Q: What does r2SCAN+rVV10 give for Cs₃ThRu₄Si₂P₂ in P4/nmm, no. 129 (rich: Cs)?
A: The surface energy of the most stable face and termination under the most Cs-rich conditions is 0.10 J/m2.